{"formula": "Ir(CH2CHCH2)(CH2CCH2)(ads) → Ir(CH2CHCH2)(ads) + CH2CCH2(ads) on Ir(111)", "xc": "rev-vdW-DF2", "r(Ir···C) of the scissile bond in the transition structure [Å]": 2.82, "imaginary frequency of the transition state (magnitude, rigid slab) [cm-1]": 59, "q_ads(TS), net Bader charge [e]": -0.06, "ZPE difference between transition state and initial state [eV]": -0.03}